Calculated properties

| Compound | Space group | System | Theory | Result |
|---|---|---|---|---|
| SiSeS | C2/m | - | r²SCAN and r²SCAN+rVV10 | highest polar LO phonon frequency 584 1/cm |
| hexagonal As2CaO6 | P6_3/mcm, hexagonal | at a temperature of 300 K | DFT (r2SCAN) | median velocity of phonons carrying heat along the worst-conducting direction 2.6 km/s; median relaxation time τ of the heat carriers in the most thermally resistive direction 15 ps |
| Sr2SmNbO6 | P21/c | - | DFT (r2SCAN) | Sr root mean square displacement (1D RMSD) at 0 K 0.042 Å; Sm root mean square displacement (1D RMSD) at 0 K 0.031 Å; Nb root mean square displacement (1D RMSD) at 0 K 0.032 Å; O root mean square displacement (1D RMSD) at 0 K 0.061 Å |
| orthorhombic GaRhY | Pnma, orthorhombic | - | DFT (r2SCAN) | Y root mean square displacement (1D RMSD) at 298 K 0.092 Å; Rh root mean square displacement (1D RMSD) at 298 K 0.095 Å; Ga root mean square displacement (1D RMSD) at 298 K 0.096 Å |